ScWC2 in P63/mmc | GGA-PBEsol | density 9.67 g/cc | density of states at the Fermi energy 0.72 per eV per atom